Relaxed structures from a DFT study of SiH2Cl2 adsorbed on Si-terminated tetragonal WSi2(112) precovered with 12.9 O per nm²

They can include metastable forms and reference structures, such as a clean host or a free molecule. Learned potentials proposed many of the starting structures, and made any amorphous part.

A slab (Cl2H2O16Si61W24), relaxed in rev-vdW-DF2 with the first 48 atoms held:
105
Lattice="12.8777 0 0 -3.2607 9.6582 0 0 0 27.5" pbc="T T F"
Si 3.079 3.092 6
Si 9.518 3.092 6
Si -0.154 6.311 6
Si 6.285 6.311 6
Si 3.051 9.531 6
Si 9.49 9.531 6
Si 5.51 2.3 6.67
Si 11.949 2.3 6.67
Si 2.276 5.519 6.67
Si 8.715 5.519 6.67
Si -0.957 8.739 6.67
Si 5.482 8.739 6.67
W 1.479 1.485 7.322
W 7.918 1.485 7.322
W 4.685 4.705 7.322
W 11.124 4.705 7.322
W 1.451 7.924 7.322
W 7.89 7.924 7.322
Si 3.887 0.671 7.973
Si 10.326 0.671 7.973
Si 0.654 3.89 7.973
Si 7.093 3.89 7.973
Si 3.86 7.109 7.973
Si 10.299 7.109 7.973
Si 3.085 3.098 8.643
Si 9.524 3.098 8.643
Si -0.148 6.317 8.643
Si 6.29 6.317 8.643
Si 3.057 9.537 8.643
Si 9.496 9.537 8.643
W 5.493 2.283 9.294
W 11.932 2.283 9.294
W 2.26 5.503 9.294
W 8.699 5.503 9.294
W -0.973 8.722 9.294
W 5.465 8.722 9.294
Si 1.462 1.468 9.946
Si 7.901 1.468 9.946
Si 4.668 4.688 9.946
Si 11.107 4.688 9.946
Si 1.435 7.907 9.946
Si 7.874 7.907 9.946
Si 3.893 0.676 10.616
Si 10.332 0.676 10.616
Si 0.66 3.896 10.616
Si 7.099 3.896 10.616
Si 3.866 7.115 10.616
Si 10.304 7.115 10.616
W 3.1 3.119 11.25
W 9.522 3.08 11.187
W -0.158 6.325 11.189
W 6.278 6.325 11.221
W 3.068 9.524 11.185
W 9.496 9.537 11.219
Si 5.526 2.304 12.016
Si 2.145 5.481 12.044
Si 8.697 5.561 12.023
Si 11.852 2.214 12.068
Si 5.38 8.665 12.096
Si -0.965 8.818 12.051
Si 8.056 1.484 12.544
Si 4.892 4.65 12.499
Si 11.178 4.749 12.531
Si 1.579 7.952 12.553
Si 8.024 7.951 12.586
Si 1.644 1.592 12.663
W 7.234 3.848 13.144
W 10.41 7.119 13.125
W 4.041 0.679 13.18
W 0.513 3.871 13.189
W 10.312 0.554 13.251
W 3.805 6.964 13.273
O 6.006 0.627 14.454
O 9.141 3.867 14.484
O -0.524 7.087 14.558
Si -0.731 2.26 14.7
Si 5.642 8.621 14.737
Si -2.714 8.948 14.724
O 12.307 0.537 14.829
Si 6.894 5.641 14.777
O 3.183 5.843 14.754
O 5.853 6.929 14.843
Si 9.673 5.47 14.913
Si 6.656 2.177 14.985
Si 9.487 2.248 14.992
Si 0.069 8.664 14.956
Si 2.922 8.687 14.985
Si 3.893 2.318 15.105
Si 2.023 4.656 15.057
Si -0.382 5.446 15.073
O 8.243 5.967 15.686
O -1.389 9.228 15.69
O 10.922 2.488 15.838
O 2.916 3.433 15.776
O 1.491 8.424 15.845
O 4.367 8.813 15.83
O 8.064 1.977 15.865
O 5.317 2.538 15.929
O 11.015 5.293 15.876
O 0.912 5.34 16.128
Cl 7.34 8.631 17.445
Cl 5.776 5.6 17.754
H 8.531 6.195 18.487
Si 7.214 6.864 18.531
H 6.77 7.236 19.892

A slab (Cl2H2O16Si61W24), relaxed in rev-vdW-DF2 with the first 48 atoms held:
105
Lattice="12.8777 0 0 -3.2607 9.6582 0 0 0 27.5" pbc="T T F"
Si 3.079 3.092 6
Si 9.518 3.092 6
Si -0.154 6.311 6
Si 6.285 6.311 6
Si 3.051 9.531 6
Si 9.49 9.531 6
Si 5.51 2.3 6.67
Si 11.949 2.3 6.67
Si 2.276 5.519 6.67
Si 8.715 5.519 6.67
Si -0.957 8.739 6.67
Si 5.482 8.739 6.67
W 1.479 1.485 7.322
W 7.918 1.485 7.322
W 4.685 4.705 7.322
W 11.124 4.705 7.322
W 1.451 7.924 7.322
W 7.89 7.924 7.322
Si 3.887 0.671 7.973
Si 10.326 0.671 7.973
Si 0.654 3.89 7.973
Si 7.093 3.89 7.973
Si 3.86 7.109 7.973
Si 10.299 7.109 7.973
Si 3.085 3.098 8.643
Si 9.524 3.098 8.643
Si -0.148 6.317 8.643
Si 6.29 6.317 8.643
Si 3.057 9.537 8.643
Si 9.496 9.537 8.643
W 5.493 2.283 9.294
W 11.932 2.283 9.294
W 2.26 5.503 9.294
W 8.699 5.503 9.294
W -0.973 8.722 9.294
W 5.465 8.722 9.294
Si 1.462 1.468 9.946
Si 7.901 1.468 9.946
Si 4.668 4.688 9.946
Si 11.107 4.688 9.946
Si 1.435 7.907 9.946
Si 7.874 7.907 9.946
Si 3.893 0.676 10.616
Si 10.332 0.676 10.616
Si 0.66 3.896 10.616
Si 7.099 3.896 10.616
Si 3.866 7.115 10.616
Si 10.304 7.115 10.616
W 3.102 3.119 11.249
W 9.521 3.081 11.187
W -0.158 6.325 11.189
W 6.277 6.326 11.22
W 3.068 9.523 11.184
W 9.497 9.537 11.218
Si 5.528 2.304 12.018
Si 2.145 5.48 12.038
Si 8.692 5.564 12.031
Si 11.852 2.215 12.067
Si 5.381 8.666 12.086
Si -0.966 8.817 12.051
Si 8.054 1.488 12.544
Si 4.897 4.652 12.503
Si 11.177 4.749 12.534
Si 1.578 7.951 12.552
Si 8.025 7.951 12.588
Si 1.646 1.591 12.662
W 7.235 3.851 13.15
W 10.41 7.118 13.127
W 10.312 0.554 13.248
W 4.043 0.677 13.178
W 0.516 3.869 13.187
W 3.804 6.965 13.271
O 6.01 0.624 14.447
O 9.146 3.867 14.483
O -0.517 7.085 14.558
Si -0.729 2.257 14.7
Si 5.626 8.612 14.697
Si -2.705 8.95 14.721
O 12.315 0.536 14.836
O 3.193 5.837 14.751
Si 9.673 5.47 14.929
Si 6.882 5.603 14.873
O 5.893 6.943 14.877
Si 6.661 2.17 14.979
Si 9.491 2.249 14.992
Si 2.027 4.646 15.045
Si 0.074 8.662 14.956
Si 2.923 8.686 14.982
Si 3.896 2.308 15.101
Si -0.375 5.444 15.072
O 8.261 5.949 15.728
O -1.381 9.229 15.688
O 10.926 2.489 15.836
O 2.939 3.442 15.778
O 1.496 8.423 15.847
O 4.372 8.81 15.821
O 8.066 1.975 15.864
O 5.32 2.519 15.93
O 11.028 5.287 15.873
O 0.926 5.337 16.122
H 5.952 5.006 16.475
H 3.877 5.879 17.477
Si 5.28 5.514 17.756
Cl 6.348 7.142 18.373
Cl 5.424 3.989 19.095

A slab (Cl2H2O16Si61W24), relaxed in rev-vdW-DF2 with the first 48 atoms held:
105
Lattice="12.8777 0 0 -3.2607 9.6582 0 0 0 27.5" pbc="T T F"
Si 3.079 3.092 6
Si 9.518 3.092 6
Si -0.154 6.311 6
Si 6.285 6.311 6
Si 3.051 9.531 6
Si 9.49 9.531 6
Si 5.51 2.3 6.67
Si 11.949 2.3 6.67
Si 2.276 5.519 6.67
Si 8.715 5.519 6.67
Si -0.957 8.739 6.67
Si 5.482 8.739 6.67
W 1.479 1.485 7.322
W 7.918 1.485 7.322
W 4.685 4.705 7.322
W 11.124 4.705 7.322
W 1.451 7.924 7.322
W 7.89 7.924 7.322
Si 3.887 0.671 7.973
Si 10.326 0.671 7.973
Si 0.654 3.89 7.973
Si 7.093 3.89 7.973
Si 3.86 7.109 7.973
Si 10.299 7.109 7.973
Si 3.085 3.098 8.643
Si 9.524 3.098 8.643
Si -0.148 6.317 8.643
Si 6.29 6.317 8.643
Si 3.057 9.537 8.643
Si 9.496 9.537 8.643
W 5.493 2.283 9.294
W 11.932 2.283 9.294
W 2.26 5.503 9.294
W 8.699 5.503 9.294
W -0.973 8.722 9.294
W 5.465 8.722 9.294
Si 1.462 1.468 9.946
Si 7.901 1.468 9.946
Si 4.668 4.688 9.946
Si 11.107 4.688 9.946
Si 1.435 7.907 9.946
Si 7.874 7.907 9.946
Si 3.893 0.676 10.616
Si 10.332 0.676 10.616
Si 0.66 3.896 10.616
Si 7.099 3.896 10.616
Si 3.866 7.115 10.616
Si 10.304 7.115 10.616
W 9.523 3.08 11.186
W -0.158 6.325 11.189
W 6.279 6.325 11.225
W 3.067 9.525 11.184
W 9.496 9.536 11.221
W 3.1 3.118 11.25
Si 5.526 2.306 12.013
Si 2.146 5.479 12.047
Si 8.703 5.559 12.019
Si 11.851 2.213 12.069
Si 5.373 8.662 12.116
Si -0.964 8.816 12.051
Si 8.056 1.484 12.541
Si 4.892 4.651 12.502
Si 11.178 4.749 12.533
Si 1.576 7.953 12.547
Si 8.024 7.949 12.586
Si 1.643 1.591 12.662
W 7.237 3.851 13.14
W 10.41 7.119 13.126
W 10.309 0.552 13.249
W 4.042 0.68 13.178
W 0.513 3.87 13.19
W 3.796 6.96 13.269
O 6.012 0.632 14.446
O 9.139 3.872 14.486
O -0.523 7.088 14.56
Si -0.725 2.262 14.701
Si 6.913 5.667 14.742
Si -2.705 8.957 14.712
O 12.306 0.537 14.832
O 3.182 5.849 14.761
Si 5.703 8.634 14.824
Si 9.67 5.475 14.926
O 5.849 6.93 14.894
Si 6.658 2.182 14.979
Si 9.489 2.254 14.983
Si 0.071 8.666 14.954
Si 2.917 8.687 14.96
Si 3.896 2.32 15.104
Si 2.024 4.658 15.057
Si -0.382 5.447 15.075
O 8.235 5.971 15.692
O -1.385 9.236 15.684
O 10.923 2.494 15.829
O 2.917 3.434 15.772
O 1.495 8.43 15.841
O 4.35 8.81 15.835
O 8.066 1.972 15.861
O 5.321 2.539 15.927
O 11.017 5.293 15.878
O 0.913 5.34 16.128
Cl 7.039 8.878 17.212
H 7.842 0.373 18.311
H 4.674 7.51 18.25
Si 5.362 8.793 18.498
Cl 6.142 8.772 20.395

A slab (Cl2H2O16Si61W24), relaxed in rev-vdW-DF2 with the first 48 atoms held:
105
Lattice="12.8777 0 0 -3.2607 9.6582 0 0 0 27.5" pbc="T T F"
Si 3.079 3.092 6
Si 9.518 3.092 6
Si -0.154 6.311 6
Si 6.285 6.311 6
Si 3.051 9.531 6
Si 9.49 9.531 6
Si 5.51 2.3 6.67
Si 11.949 2.3 6.67
Si 2.276 5.519 6.67
Si 8.715 5.519 6.67
Si -0.957 8.739 6.67
Si 5.482 8.739 6.67
W 1.479 1.485 7.322
W 7.918 1.485 7.322
W 4.685 4.705 7.322
W 11.124 4.705 7.322
W 1.451 7.924 7.322
W 7.89 7.924 7.322
Si 3.887 0.671 7.973
Si 10.326 0.671 7.973
Si 0.654 3.89 7.973
Si 7.093 3.89 7.973
Si 3.86 7.109 7.973
Si 10.299 7.109 7.973
Si 3.085 3.098 8.643
Si 9.524 3.098 8.643
Si -0.148 6.317 8.643
Si 6.29 6.317 8.643
Si 3.057 9.537 8.643
Si 9.496 9.537 8.643
W 5.493 2.283 9.294
W 11.932 2.283 9.294
W 2.26 5.503 9.294
W 8.699 5.503 9.294
W -0.973 8.722 9.294
W 5.465 8.722 9.294
Si 1.462 1.468 9.946
Si 7.901 1.468 9.946
Si 4.668 4.688 9.946
Si 11.107 4.688 9.946
Si 1.435 7.907 9.946
Si 7.874 7.907 9.946
Si 3.893 0.676 10.616
Si 10.332 0.676 10.616
Si 0.66 3.896 10.616
Si 7.099 3.896 10.616
Si 3.866 7.115 10.616
Si 10.304 7.115 10.616
W 9.523 3.08 11.187
W -0.158 6.325 11.187
W 6.278 6.326 11.225
W 3.067 9.524 11.186
W 9.497 9.535 11.218
W 3.1 3.12 11.252
Si 5.525 2.305 12.023
Si 2.142 5.478 12.035
Si 8.701 5.561 12.019
Si -0.968 8.819 12.05
Si 11.851 2.212 12.074
Si 5.38 8.662 12.094
Si 8.056 1.485 12.545
Si 4.894 4.654 12.502
Si 11.181 4.744 12.532
Si 1.571 7.96 12.548
Si 8.025 7.947 12.584
Si 1.647 1.59 12.67
W 7.241 3.855 13.142
W 10.412 7.112 13.123
W 10.311 0.549 13.246
W 4.035 0.681 13.187
W 0.517 3.864 13.192
W 3.786 6.973 13.276
O 5.995 0.641 14.463
O 9.155 3.864 14.476
O -0.522 7.073 14.545
Si -0.703 2.255 14.725
O 3.175 5.866 14.743
Si 5.619 8.603 14.708
Si -2.722 8.938 14.705
O 12.302 0.526 14.821
Si 6.934 5.664 14.767
Si 9.684 5.463 14.927
O 5.897 6.935 14.946
Si 0.064 8.649 14.936
Si 6.665 2.19 14.985
Si 9.496 2.245 14.986
Si 2.911 8.701 14.987
Si 2.027 4.661 15.053
Si -0.375 5.437 15.072
Si 3.891 2.288 15.186
O 8.262 5.954 15.712
O -1.401 9.193 15.69
O 10.929 2.483 15.834
O 2.945 3.477 15.777
O 1.478 8.43 15.847
O 4.361 8.819 15.82
O 8.074 1.978 15.858
O 5.346 2.565 15.94
O 11.031 5.283 15.88
O 0.921 5.349 16.124
H 3.353 1.236 16.912
Cl 0.653 1.93 17.777
Si 2.51 1.135 18.154
H -0.874 9.383 18.581
Cl 3.454 2.241 19.585

A slab (Cl2H2O16Si61W24), relaxed in rev-vdW-DF2 with the first 48 atoms held:
105
Lattice="12.8777 0 0 -3.2607 9.6582 0 0 0 27.5" pbc="T T F"
Si 3.079 3.092 6
Si 9.518 3.092 6
Si -0.154 6.311 6
Si 6.285 6.311 6
Si 3.051 9.531 6
Si 9.49 9.531 6
Si 5.51 2.3 6.67
Si 11.949 2.3 6.67
Si 2.276 5.519 6.67
Si 8.715 5.519 6.67
Si -0.957 8.739 6.67
Si 5.482 8.739 6.67
W 1.479 1.485 7.322
W 7.918 1.485 7.322
W 4.685 4.705 7.322
W 11.124 4.705 7.322
W 1.451 7.924 7.322
W 7.89 7.924 7.322
Si 3.887 0.671 7.973
Si 10.326 0.671 7.973
Si 0.654 3.89 7.973
Si 7.093 3.89 7.973
Si 3.86 7.109 7.973
Si 10.299 7.109 7.973
Si 3.085 3.098 8.643
Si 9.524 3.098 8.643
Si -0.148 6.317 8.643
Si 6.29 6.317 8.643
Si 3.057 9.537 8.643
Si 9.496 9.537 8.643
W 5.493 2.283 9.294
W 11.932 2.283 9.294
W 2.26 5.503 9.294
W 8.699 5.503 9.294
W -0.973 8.722 9.294
W 5.465 8.722 9.294
Si 1.462 1.468 9.946
Si 7.901 1.468 9.946
Si 4.668 4.688 9.946
Si 11.107 4.688 9.946
Si 1.435 7.907 9.946
Si 7.874 7.907 9.946
Si 3.893 0.676 10.616
Si 10.332 0.676 10.616
Si 0.66 3.896 10.616
Si 7.099 3.896 10.616
Si 3.866 7.115 10.616
Si 10.304 7.115 10.616
W 9.522 3.079 11.187
W -0.158 6.325 11.189
W 6.277 6.326 11.224
W 3.068 9.523 11.186
W 9.496 9.536 11.219
W 3.1 3.12 11.251
Si 5.528 2.304 12.018
Si 2.142 5.478 12.036
Si 8.702 5.562 12.019
Si -0.965 8.817 12.05
Si 11.85 2.213 12.07
Si 5.379 8.66 12.095
Si 8.056 1.484 12.545
Si 4.896 4.651 12.5
Si 11.178 4.747 12.535
Si 8.023 7.949 12.584
Si 1.574 7.956 12.552
Si 1.645 1.59 12.664
W 7.242 3.854 13.14
W 10.409 7.116 13.123
W 4.04 0.681 13.181
W 0.514 3.868 13.19
W 10.311 0.551 13.251
W 3.79 6.962 13.281
O 5.995 0.638 14.461
O 9.149 3.867 14.479
O -0.525 7.086 14.553
Si -0.731 2.258 14.704
O 3.181 5.836 14.746
Si 5.616 8.603 14.709
Si -2.724 8.949 14.707
O 12.293 0.533 14.827
Si 6.928 5.662 14.765
Si 9.68 5.468 14.929
O 5.884 6.931 14.936
Si 0.058 8.668 14.943
Si 6.659 2.19 14.981
Si 9.489 2.248 14.994
Si 2.916 8.697 14.983
Si 3.888 2.303 15.139
Si 2.02 4.644 15.062
Si -0.376 5.448 15.072
O 8.255 5.96 15.707
O -1.401 9.231 15.668
O 10.924 2.491 15.837
O 2.905 3.426 15.789
O 1.482 8.42 15.838
O 4.361 8.821 15.823
O 8.064 1.98 15.86
O 5.325 2.575 15.914
O 11.028 5.29 15.879
O 0.919 5.349 16.127
H -0.262 7.706 17.984
Cl 3.664 0.852 18.334
H 2.087 8.165 18.678
Si 0.657 8.511 18.821
Cl 0.113 8.258 20.786
